gaseous NbCl4(NHMe) (name: tetrachloro(methylamido)niobium) was studied in PBE0-D3(BJ)//ωB97X-D3(BJ) (remark: not checked against measurements), where its vertical ionization potential equals 9.81 eV, its VEA equals 2.42 eV, its adiabatic electron affinity equals 2.78 eV and its anion VDE equals 3.02 eV.
gaseous ScBr3 (p = 10 Pa, p(N2) = 100 Pa) was studied in r2SCAN-D4//PBE0-D3(BJ) (remark: not checked against measurements), where its equilibrium monomer fraction at 100 °C (log10, fraction of formula units) equals -6.6, its equilibrium monomer fraction at 200 °C (log10, fraction of formula units) equals -3.8, its equilibrium monomer fraction at 300 °C (log10, fraction of formula units) equals -2.0 and its equilibrium monomer fraction at 400 °C (log10, fraction of formula units) equals -0.7.
the aqueous half-reaction [VO2(H2O)4]⁺ + e⁻ ⇌ [VO(OH)2(H2O)2] + H2O was studied in PBE0-D3(BJ)/SMD//B3LYP-D4 with no outer waters and a literature proton hydration energy (remark: the same calculation in ωB97M-V/SMD missed its lab check; the method's mean absolute error on like measurements is 0.38 V), where its E⁰ vs. standard hydrogen electrode equals 0.94 V.
the silyl-transfer reaction SiH3N(CH3)2 + SiH4 → Si2H6 + HN(CH3)2 in the gas phase was studied in ωB97X-D3(BJ), where its reacting Si-N bond length in reactant 1 equals 1.72 Å, its MBO(Si–N) for the reacting bond in the first reactant equals 1.11, its Si partial charge in the first reactant (Hirshfeld scheme) equals 0.34 e, its R_H–Si (reacting bond in reactant 2) equals 1.48 Å and its Mayer bond order of the reacting H-Si bond in the second reactant equals 0.96.
the reaction cyclo[CH(SiCl3)CHCHCHCH]* → (Cp)* + SiCl3* on Si-terminated PtSi(011) (axes b < a < c) was studied in r2SCAN+rVV10//rev-vdW-DF2 (remark: the same calculation in rev-vdW-DF2 missed its lab check; only an estimate, as no saddle converged), where its forward barrier Ea,fwd, referenced to the adsorbed reactant equals 2.35 eV and its apparent activation barrier, referenced to the gas-phase reactant equals -0.17 eV.
SiMe3(NHSiMe3) adsorbed on bare Rh(111) (coverage 1.01 per nm², reacted: split into Si2C4H13N (on Rh) and 2 × CH3 (on Rh), 2 Si-C bonds opened) was studied in vdW-DF2 (remark: the same calculation in r2SCAN+rVV10 missed its lab check; other products may be lower), where its reactive adsorption energy E_ads vs. gas-phase adsorbate (more negative = stronger binding) equals 0.02 eV.
Within ωB97M-V//r2SCAN+rVV10, the reaction Mg* + 2 Cl* + 2 HNMe2(g) → Mg vacancy + Mg(NMe2)2(g) + 2 HCl(g) at a top Mg atom (originally bonded to 5 Cl) on MgCl2(10-14) (1.56 nm² cell) (remark: r2SCAN+rVV10 missed its lab check on which materials etch) is found to have an overall energy of reaction per atom etched of 6.69 eV.
S on F's site in α-AlF3 (R-3c) (in the growth that favours it most, with chemical potentials relative to the elements of 0 eV for S and -4.13 eV for F) was studied in r2SCAN with HSE06 band edges (remark: an unsure finite-size correction; not checked against measurements), where its formation energy E_f of the defect with charge +5 for a Fermi level at the top of the valence band equals -8.25 eV, its formation energy E_f of the defect with charge +4 for a Fermi level at the top of the valence band equals -7.46 eV and its formation energy E_f of the defect with charge +2 for a Fermi level at the top of the valence band equals -3.07 eV.
two H trapped at one O vacancy in amorphous In–Ga–Zn–O with an In:Ga:Zn cation ratio of 10:1:1 was studied in hybrid DFT (HSE06) (remark: a learned potential made the glass; not checked against measurements; in r2SCAN it would probably ionise first at some sites; a larger cell would probably lower r2SCAN's barrier at most sites), where its std. dev. over sites of the min. single-hop barrier height, 2 H on metals → H on metal + OH, q = 0 equals 0.52 eV.
Within ωB97X-D3(BJ), gaseous SnEtCl2 (name: dichloro(ethyl)tin) is found to have a Sn–C distance (center to ligand) of 2.177 Å, a Sn–Cl distance (center to ligand) of 2.341 Å, an angle subtended at Sn by C and Cl of 105 deg and a θ(Cl–Sn–Cl) of 104 deg.
the solid compound Ga(C2H7N)H3 (C2H7N denotes the species with SMILES CNC) (crystal of discrete molecules packed in C2/c, 4 f.u. in the primitive cell) was studied in rev-vdW-DF2 (remark: this method missed its lab check on differences between like compounds; probably too high, as the crystal has no thermal expansion or disorder), where its sublimation entropy ΔS_sub at 298 K and 1 bar equals 179 J/(mol K).
the gas-phase dissociative ionization e⁻ + TiCl3(OtBu) → TiCl3 + OtBu⁺ (rearranged) + 2 e⁻ was studied in ωB97M-V//ωB97X-D3(BJ) (remark: not checked against measurements), where its 0 K thermochemical threshold energy equals 9.85 eV.